DFT results

Within DD-PBE0 on HSE06 geometries, the Be–Sn complex (Be_Ga–Sn_Ga) in monoclinic Ga2O3 (net charge +1, spin state S = 1/2, lattice sites: Ga (4 × O, d_avg = 1.84 Å) and Ga (6 × O, d_avg = 2.00 Å), symmetry ~Cs) is found to have a N↑ − N↓ summed over all Be atoms of -0.01 electrons, a N↑ − N↓ summed over all Ga atoms of -0.01 electrons, a N↑ − N↓ summed over all O atoms of 1.02 electrons and a N↑ − N↓ summed over all Sn atoms of 0.00 electrons. Within r2SCAN on HSE06 geometries, Be replacing C in 4H-SiC (4H polytype, carbon k site, +3 charge state, spin-1/2, approximate point group C1) is found to have a N↑ − N↓ summed over all Be atoms of 0.10 electrons, a N↑ − N↓ summed over all C atoms of 0.27 electrons and a N↑ − N↓ summed over all Si atoms of 0.63 electrons. The Be–S complex (Be_C–S_C) in cubic diamond (C) (charge state -1, total spin 1/2, point group approx. Cs) was studied in DD-PBE0 on HSE06 geometries, where its N↑ − N↓ summed over all Be atoms equals 0.01 electrons, its N↑ − N↓ summed over all C atoms equals 0.73 electrons and its N↑ − N↓ summed over all S atoms equals 0.27 electrons.